DFT results

GGA-PBEsol run on LaYInGa [P4mm, no. 99], In_La^× center, 32-atom supercell, referenced to the pure elements finished: defect formation enthalpy ΔHf = 0.58 eV
mBEEF run on AuAsTe [Cm, no. 8], (0 1 0) face, t_film = 4.0 Å finished: WF = 4.09 eV
r²SCAN+rVV10+SOC run on SrCa5Ag6 [P2/m] finished: electronic DOS in a window of about ±0.4 eV centered on the Fermi energy = 0.656 states/eV per atom
HSE run on Cr23C6 [Fm-3m], Re substituting for Cr (12-fold site), 1 in 23 finished: electronic DOS in a window of about ±0.4 eV centered on the Fermi energy = 0.503 states/eV per atom
GGA-PBEsol run on Na5AuBr4 [C2/m] finished: hole effective mass mh* harmonically averaged over directions = 1.380 m_e
optB88-vdW run on Ti2WRu [P4/mmm] finished: electronic DOS in a window of about ±0.2 eV centered on the Fermi energy = 0.792 states/eV per atom, average Fermi velocity = 4.997 10⁵ m/s
r²SCAN run on stannite Ag2CdSnSe4, Te_Se center, site fraction 1/20 finished: substitution energy = 0.36 eV
GGA-PBEsol run on SrLaCuSe3 [P21/m, no. 11] finished: volume = 26.5 Å³ per atom